DD-r2SCANH with spin-orbit coupling gives inverse spinel In₂MgS₄ [Imma, No. 74] a lowest direct band-to-band transition energy minus band gap in DD-r2SCANH of 0.00 eV.